Simulation summary

compound; space group; system; method; remark; workfunction [eV]; experiment
InSb; P4/nmm, no. 129; atomically thin sheet, 2 layers; PBE+D3(BJ); -; 4.62; InSb (F-43m): work function 4.77 eV (300 K, photoelectric emission)
PdNiGeSi (1 0 0) surface; Pmn21, no. 31; 6.9 Å film; LDA; -; 4.71; -
MgAg (10-10) surface; R-3m, no. 166; 4.3 Å film; PBE; -; 3.35; -
orthorhombic PtSi (1 0 0) surface; Pnma, no. 62; 8.5 Å film; RPBE; -; 4.76; PtSi (Pnma): work function 4.97 eV
As; -; substitutional Ge atom (GeAs) in a sheet, 1 in 32; PBEsol; doubtful; 4.27; -
L12 Fe3Pt (1 1 1) surface; -; 6.5 Å film; PBE; -; 4.82; -
ScSe; -; (001)-cut slab, about 8 Å thick, with Pb for the outermost Sc; PBE; -; 3.10; -
L11 PtAg; R-3m; (11-20) surface, 5.6 Å film; PBE; -; 4.56; -